Computed values

compound, case, functional, remark, BDE at 0 K [eV]
homolytic cleavage of the F–H bond in gaseous HF, -, B2GP-PLYP-D3(BJ)//ωB97X-D3(BJ), not checked against measurements, 5.68
reaction GaH₃(OH₂)(g) → GaH₂(OH₂)(g) + H(g), -, PBE0-D3(BJ)//ωB97X-D3(BJ), not checked against measurements, 3.36
reaction MoO₂Cl₂(OH₂)(g) → MoO₂Cl(OH₂)(g) + Cl(g), -, B2GP-PLYP-D3(BJ)//ωB97X-D3(BJ), not checked against measurements, 3.77
the gas-phase dissociation ZnMe(dmae) → ZnMe + dmae, dmae: 2-dimethylaminoethoxo, r2SCAN-D4//ωB97X-D3(BJ), not checked against measurements, 3.85
the gas-phase dissociation SiF2(OH)2 → SiF(OH)2 + F, -, ωB97M-V//ωB97X-D3(BJ), not checked against measurements, 7.06
reaction MoF₆(g) → MoF₅(g) + F(g), -, B2GP-PLYP-D3(BJ)//ωB97X-D3(BJ), not checked against measurements, 3.77
gas-phase dissociation Al(OMe)3 → Al(OMe)2 + OCH3, -, B2GP-PLYP-D3(BJ)//ωB97X-D3(BJ), not checked against measurements, 4.89
gas-phase dissociation InMe3(py) → InMe2(py) + CH3, py: pyridine, r2SCAN-D4//ωB97X-D3(BJ), not checked against measurements, 2.50
gas-phase dissociation EtSH → CH3CH2S + H, parent molecule: ethanethiol, B2GP-PLYP-D3(BJ)//ωB97X-D3(BJ), not checked against measurements, 3.56
reaction OsO₃F₂(g) → OsO₂F₂(g) + O(g), -, ωB97M-V//ωB97X-D3(BJ), not checked against measurements; far from the other functionals, 3.04
reaction RhFCl(g) → RhF(g) + Cl(g), -, CCSD(T)//ωB97X-D3(BJ), not checked against measurements, 3.56
the gas-phase dissociation InMe(NiPr2) → In(NiPr2) + CH3, -, ωB97M-V//ωB97X-D3(BJ), not checked against measurements, 0.77
the gas-phase dissociation AlMe(dmae) → AlMe + dmae, dmae: 2-dimethylaminoethoxo, ωB97M-V//ωB97X-D3(BJ), not checked against measurements, 3.87
gas-phase dissociation Si2Me6 → SiMe2(SiMe3) + CH3, -, CCSD(T)//ωB97X-D3(BJ), not checked against measurements, 3.74
gas-phase dissociation InMePh → InPh + CH3, -, B2GP-PLYP-D3(BJ)//ωB97X-D3(BJ), not checked against measurements, 0.94
gas-phase dissociation AlCl2(NEt2) → AlCl(NEt2) + Cl, -, B2GP-PLYP-D3(BJ)//ωB97X-D3(BJ), not checked against measurements, 5.06
dissociation of gaseous Ir(SiH₃)(CO)₂ into Ir(CO)₂ and SiH₃, -, r2SCAN-D4//ωB97X-D3(BJ), "not checked against measurements; includes a large, rough spin-orbit shift", 2.86
reaction SbH₂(NH₂)(g) → SbH(NH₂)(g) + H(g), -, ωB97M-V//ωB97X-D3(BJ), not checked against measurements, 2.67
dissociation of gaseous BCl₂(AsH₃) into BCl₂ and AsH₃, -, B2GP-PLYP-D3(BJ)//ωB97X-D3(BJ), not checked against measurements, 0.43
the gas-phase dissociation SiFBr2 → SiBr2 + F, -, CCSD(T)//ωB97X-D3(BJ), not checked against measurements, 4.63
gas-phase dissociation In(allyl)3 → In(allyl)2 + allyl, -, ωB97M-V//ωB97X-D3(BJ), not checked against measurements, 1.92
gas-phase dissociation PMe2(SMe) → PMe(SMe) + CH3, -, ωB97M-V//ωB97X-D3(BJ), not checked against measurements, 2.93
gas-phase dissociation InHEt2 → InHEt + C2H5, -, CCSD(T)//ωB97X-D3(BJ), not checked against measurements, 2.50
gas-phase dissociation SiBr(NMe2)3 → Si(NMe2)3 + Br, -, PBE0-D3(BJ)//ωB97X-D3(BJ), not checked against measurements, 4.30